transition-state theory on r2SCAN+rVV10 run on a single Os adatom on Cu(111) (remark: this method missed its lab check on barriers; only a scale, as the barrier is under 3 kT) finished: surface-diffusion hop rate per path, lowest-barrier direction, 25 °C = 5.2e+11 s⁻¹, surface-diffusion hop rate per path, lowest-barrier direction, 100 °C = 6.4e+11 s⁻¹, surface-diffusion hop rate per path, lowest-barrier direction, 250 °C = 8.1e+11 s⁻¹, surface-diffusion hop rate per path, lowest-barrier direction, 400 °C = 9.2e+11 s⁻¹
transition-state theory on HSE06//r2SCAN+rVV10 run on isolated Au atom adsorbed on 1L-MoS2 at +1.5% biaxial strain (remark: the same calculation in r2SCAN+rVV10 missed its lab check on barriers; the prefactor is assumed, and may be tenfold off; only a scale, as the barrier is under 3 kT) finished: surface-diffusion hop rate per path, lowest-barrier direction, 25 °C = 3.8e+11 s⁻¹, surface-diffusion hop rate per path, lowest-barrier direction, 100 °C = 8.3e+11 s⁻¹, surface-diffusion hop rate per path, lowest-barrier direction, 250 °C = 2.2e+12 s⁻¹, surface-diffusion hop rate per path, lowest-barrier direction, 400 °C = 4.1e+12 s⁻¹
transition-state theory on r2SCAN+rVV10 run on single P adatom on bare CoSi2(111), ending in a Si-Co-Si trilayer (remark: this method missed its lab check on barriers; the prefactor is assumed, and may be tenfold off) finished: surface-diffusion hop rate per path, lowest-barrier direction, 25 °C = 1.4e+07 s⁻¹, surface-diffusion hop rate per path, lowest-barrier direction, 100 °C = 2.3e+08 s⁻¹, surface-diffusion hop rate per path, lowest-barrier direction, 250 °C = 6.5e+09 s⁻¹, surface-diffusion hop rate per path, lowest-barrier direction, 400 °C = 4.4e+10 s⁻¹
transition-state theory on r2SCAN+rVV10 with PBEsol's prefactor run on single Co atom adsorbed on a pseudomorphic Rh bilayer on Ru(0001) (remark: not checked against measurements; the program warned about an electronic state; the slab's magnetism may be an artefact; the added element's arrangement is assumed) finished: surface-diffusion hop rate per path, lowest-barrier direction, 25 °C = 4.1e+09 s⁻¹, surface-diffusion hop rate per path, lowest-barrier direction, 100 °C = 1.6e+10 s⁻¹, surface-diffusion hop rate per path, lowest-barrier direction, 250 °C = 7.5e+10 s⁻¹
transition-state theory on RPBE with r2SCAN+rVV10's prefactor run on Fe monomer on Nb(110) (remark: the same calculation in r2SCAN+rVV10 missed its lab check on barriers; functionals disagree on its spin) finished: surface-diffusion hop rate per path, lowest-barrier direction, 25 °C = 1.1e+07 s⁻¹, surface-diffusion hop rate per path, lowest-barrier direction, 100 °C = 1.2e+08 s⁻¹, surface-diffusion hop rate per path, lowest-barrier direction, 250 °C = 1.9e+09 s⁻¹, surface-diffusion hop rate per path, lowest-barrier direction, 400 °C = 8.6e+09 s⁻¹
transition-state theory on RPBE with r2SCAN+rVV10's prefactor run on Ge monomer on Pt(111) (remark: the same calculation in r2SCAN+rVV10 missed its lab check on barriers) finished: surface-diffusion hop rate per path, lowest-barrier direction, 25 °C = 3.4e+08 s⁻¹, surface-diffusion hop rate per path, lowest-barrier direction, 100 °C = 2.1e+09 s⁻¹, surface-diffusion hop rate per path, lowest-barrier direction, 250 °C = 1.6e+10 s⁻¹, surface-diffusion hop rate per path, lowest-barrier direction, 400 °C = 5.1e+10 s⁻¹
transition-state theory on rev-vdW-DF2 with r2SCAN+rVV10's prefactor run on isolated Mg adatom on F-passivated Si(111) with one F per top-layer Si atom (remark: the same calculation in r2SCAN+rVV10 missed its lab check on barriers; an idealized termination) finished: surface-diffusion hop rate per path, lowest-barrier direction, 25 °C = 1.5e+09 s⁻¹, surface-diffusion hop rate per path, lowest-barrier direction, 100 °C = 7.3e+09 s⁻¹, surface-diffusion hop rate per path, lowest-barrier direction, 250 °C = 4.6e+10 s⁻¹, surface-diffusion hop rate per path, lowest-barrier direction, 400 °C = 1.3e+11 s⁻¹
transition-state theory on r2SCAN+rVV10 run on single Mn atom adsorbed on W(110) at a biaxial strain of −3% (remark: not checked against measurements) finished: surface-diffusion hop rate per path, lowest-barrier direction, 25 °C = 5.5e+06 s⁻¹, surface-diffusion hop rate per path, lowest-barrier direction, 100 °C = 7.5e+07 s⁻¹, surface-diffusion hop rate per path, lowest-barrier direction, 250 °C = 1.5e+09 s⁻¹, surface-diffusion hop rate per path, lowest-barrier direction, 400 °C = 7.8e+09 s⁻¹
transition-state theory on RPBE with r2SCAN+rVV10's prefactor run on a single Fe adatom on Zn(0001) (remark: the same calculation in r2SCAN+rVV10 missed its lab check on barriers) finished: surface-diffusion hop rate per path, lowest-barrier direction, 25 °C = 8.1e+09 s⁻¹, surface-diffusion hop rate per path, lowest-barrier direction, 100 °C = 2.6e+10 s⁻¹, surface-diffusion hop rate per path, lowest-barrier direction, 250 °C = 9.9e+10 s⁻¹
transition-state theory on rev-vdW-DF2 with r2SCAN+rVV10's prefactor run on a single Ru adatom on bare rutile TiO2(110) (remark: the same calculation in r2SCAN+rVV10 missed its lab check on barriers; the adatom is metastable, as it's lower once it enters or rearranges the surface; assumes that the spin changes freely along the path; depends on the slab's thickness) finished: surface-diffusion hop rate per path, lowest-barrier direction, 25 °C = 8.1e+07 s⁻¹, surface-diffusion hop rate per path, lowest-barrier direction, 100 °C = 7.6e+08 s⁻¹, surface-diffusion hop rate per path, lowest-barrier direction, 250 °C = 9.7e+09 s⁻¹, surface-diffusion hop rate per path, lowest-barrier direction, 400 °C = 4e+10 s⁻¹
transition-state theory on RPBE with r2SCAN+rVV10's prefactor run on a single Ag adatom on Mo(110) under 1.5% of biaxial compression (remark: not checked against measurements; only a scale, as the barrier is under 3 kT) finished: surface-diffusion hop rate per path, lowest-barrier direction, 250 °C = 3.6e+10 s⁻¹, surface-diffusion hop rate per path, lowest-barrier direction, 400 °C = 7.1e+10 s⁻¹
transition-state theory on PBEsol with r2SCAN+rVV10's prefactor run on adsorbed Ge monomer on ML 1T-SnS2 (remark: the same calculation in r2SCAN+rVV10 missed its lab check on barriers) finished: surface-diffusion hop rate per path, lowest-barrier direction, 25 °C = 750000 s⁻¹, surface-diffusion hop rate per path, lowest-barrier direction, 100 °C = 1.7e+07 s⁻¹, surface-diffusion hop rate per path, lowest-barrier direction, 250 °C = 5.7e+08 s⁻¹, surface-diffusion hop rate per path, lowest-barrier direction, 400 °C = 4.1e+09 s⁻¹
transition-state theory on RPBE with r2SCAN+rVV10's prefactor run on single Ti atom adsorbed on Ag(111) at a biaxial strain of −3% (remark: not checked against measurements; only a scale, as the barrier is under 3 kT) finished: surface-diffusion hop rate per path, lowest-barrier direction, 25 °C = 1.4e+12 s⁻¹, surface-diffusion hop rate per path, lowest-barrier direction, 100 °C = 1.4e+12 s⁻¹, surface-diffusion hop rate per path, lowest-barrier direction, 250 °C = 1.4e+12 s⁻¹, surface-diffusion hop rate per path, lowest-barrier direction, 400 °C = 1.4e+12 s⁻¹
transition-state theory on r2SCAN+rVV10 run on lone Rh adatom on Rh(111) precovered with 0.25 ML of O (remark: not checked against measurements; the slab's magnetism may be an artefact; the added element's arrangement is assumed; the prefactor is assumed, and may be tenfold off) finished: surface-diffusion hop rate per path, lowest-barrier direction, 25 °C = 560000 s⁻¹, surface-diffusion hop rate per path, lowest-barrier direction, 100 °C = 1.8e+07 s⁻¹, surface-diffusion hop rate per path, lowest-barrier direction, 250 °C = 1e+09 s⁻¹, surface-diffusion hop rate per path, lowest-barrier direction, 400 °C = 1.1e+10 s⁻¹
transition-state theory on HSE06//r2SCAN+rVV10 run on Na/GaN(10-10) (single adatom, bare surface) (remark: the same calculation in r2SCAN+rVV10 missed its lab check on barriers; the prefactor is assumed, and may be tenfold off) finished: surface-diffusion hop rate per path, lowest-barrier direction, 25 °C = 1.1e+10 s⁻¹, surface-diffusion hop rate per path, lowest-barrier direction, 100 °C = 4.9e+10 s⁻¹, surface-diffusion hop rate per path, lowest-barrier direction, 250 °C = 2.9e+11 s⁻¹
transition-state theory on PBEsol with r2SCAN+rVV10's prefactor run on a single Si adatom on Os(0001) (remark: the same calculation in r2SCAN+rVV10 missed its lab check on barriers) finished: surface-diffusion hop rate per path, lowest-barrier direction, 25 °C = 1.2e+06 s⁻¹, surface-diffusion hop rate per path, lowest-barrier direction, 100 °C = 2.7e+07 s⁻¹, surface-diffusion hop rate per path, lowest-barrier direction, 250 °C = 9.1e+08 s⁻¹, surface-diffusion hop rate per path, lowest-barrier direction, 400 °C = 6.4e+09 s⁻¹
transition-state theory on rev-vdW-DF2 with r2SCAN+rVV10's prefactor run on a single Bi adatom on monolayer WSe2 (remark: the same calculation in r2SCAN+rVV10 missed its lab check on barriers; a closer site of lower spin may have been missed; only a scale, as the barrier is under 3 kT) finished: surface-diffusion hop rate per path, lowest-barrier direction, 25 °C = 1.2e+11 s⁻¹, surface-diffusion hop rate per path, lowest-barrier direction, 100 °C = 1.5e+11 s⁻¹, surface-diffusion hop rate per path, lowest-barrier direction, 250 °C = 1.8e+11 s⁻¹, surface-diffusion hop rate per path, lowest-barrier direction, 400 °C = 2e+11 s⁻¹
transition-state theory on RPBE with r2SCAN+rVV10's prefactor run on single Cu atom adsorbed on Al(111) at a biaxial strain of −3% (remark: not checked against measurements; only a scale, as the barrier is under 3 kT) finished: surface-diffusion hop rate per path, lowest-barrier direction, 25 °C = 4.3e+11 s⁻¹, surface-diffusion hop rate per path, lowest-barrier direction, 100 °C = 6e+11 s⁻¹, surface-diffusion hop rate per path, lowest-barrier direction, 250 °C = 8.7e+11 s⁻¹, surface-diffusion hop rate per path, lowest-barrier direction, 400 °C = 1.1e+12 s⁻¹
transition-state theory on PBEsol run on Ni monomer on Pd(100) (remark: the same calculation in r2SCAN+rVV10 missed its lab check on barriers) finished: surface-diffusion hop rate per path, lowest-barrier direction, 25 °C = 0.00012 s⁻¹, surface-diffusion hop rate per path, lowest-barrier direction, 100 °C = 0.26 s⁻¹, surface-diffusion hop rate per path, lowest-barrier direction, 250 °C = 1500 s⁻¹, surface-diffusion hop rate per path, lowest-barrier direction, 400 °C = 190000 s⁻¹
transition-state theory on PBEsol run on single W atom adsorbed on Ti(0001) at a biaxial strain of −3% (remark: not checked against measurements; a lower route may have been missed; functionals disagree on its spin; the clean slab's structure differs between functionals; the prefactor is assumed, and may be tenfold off) finished: surface-diffusion hop rate per path, lowest-barrier direction, 25 °C = 2.7e+08 s⁻¹, surface-diffusion hop rate per path, lowest-barrier direction, 100 °C = 2.5e+09 s⁻¹, surface-diffusion hop rate per path, lowest-barrier direction, 250 °C = 3.6e+10 s⁻¹, surface-diffusion hop rate per path, lowest-barrier direction, 400 °C = 1.6e+11 s⁻¹
transition-state theory on r2SCAN+rVV10 run on single Co adatom on 3% biaxially tensile-strained Ta(110) (remark: not checked against measurements; functionals disagree on its spin) finished: surface-diffusion hop rate per path, lowest-barrier direction, 25 °C = 1800 s⁻¹, surface-diffusion hop rate per path, lowest-barrier direction, 100 °C = 130000 s⁻¹, surface-diffusion hop rate per path, lowest-barrier direction, 250 °C = 1.7e+07 s⁻¹, surface-diffusion hop rate per path, lowest-barrier direction, 400 °C = 2.5e+08 s⁻¹
transition-state theory on RPBE with r2SCAN+rVV10's prefactor run on a single Au adatom on Ir(111) under 3% of biaxial compression (remark: not checked against measurements) finished: surface-diffusion hop rate per path, lowest-barrier direction, 25 °C = 1.3e+10 s⁻¹, surface-diffusion hop rate per path, lowest-barrier direction, 100 °C = 3.1e+10 s⁻¹
transition-state theory on r2SCAN+rVV10 run on single C adatom on 1L h-BN (remark: this method missed its lab check on barriers; the adatom is metastable, as it's lower once it enters or rearranges the surface; assumes that the spin changes freely along the path) finished: surface-diffusion hop rate per path, lowest-barrier direction, 25 °C = 2.1 s⁻¹, surface-diffusion hop rate per path, lowest-barrier direction, 100 °C = 610 s⁻¹, surface-diffusion hop rate per path, lowest-barrier direction, 250 °C = 390000 s⁻¹, surface-diffusion hop rate per path, lowest-barrier direction, 400 °C = 1.4e+07 s⁻¹
transition-state theory on r2SCAN+rVV10 run on isolated Pb adatom on the clean (010) surface of NiSi (space group Pnma, shortest axis b) (remark: this method missed its lab check on barriers; the thin slab distorts; the surface is metastable, as it has a lower form) finished: surface-diffusion hop rate per path, lowest-barrier direction, 25 °C = 320 s⁻¹, surface-diffusion hop rate per path, lowest-barrier direction, 100 °C = 28000 s⁻¹, surface-diffusion hop rate per path, lowest-barrier direction, 250 °C = 4.6e+06 s⁻¹, surface-diffusion hop rate per path, lowest-barrier direction, 400 °C = 7.8e+07 s⁻¹
transition-state theory on HSE06//r2SCAN+rVV10 with r2SCAN+rVV10's prefactor run on lone osmium adatom on otherwise adsorbate-free β-Si3N4(0001) (remark: the same calculation in r2SCAN+rVV10 missed its lab check on barriers; the surface is metastable, as it has a lower form) finished: surface-diffusion hop rate per path, lowest-barrier direction, 25 °C = 1.8e-36 s⁻¹, surface-diffusion hop rate per path, lowest-barrier direction, 100 °C = 9.9e-27 s⁻¹, surface-diffusion hop rate per path, lowest-barrier direction, 250 °C = 1.2e-15 s⁻¹, surface-diffusion hop rate per path, lowest-barrier direction, 400 °C = 1.8e-09 s⁻¹
transition-state theory on r2SCAN+rVV10 run on adsorbed P monomer on ML 1T-HfS2 (remark: this method missed its lab check on barriers; the prefactor is assumed, and may be tenfold off) finished: surface-diffusion hop rate per path, lowest-barrier direction, 25 °C = 170000 s⁻¹, surface-diffusion hop rate per path, lowest-barrier direction, 100 °C = 6.9e+06 s⁻¹, surface-diffusion hop rate per path, lowest-barrier direction, 250 °C = 5.3e+08 s⁻¹, surface-diffusion hop rate per path, lowest-barrier direction, 400 °C = 6.2e+09 s⁻¹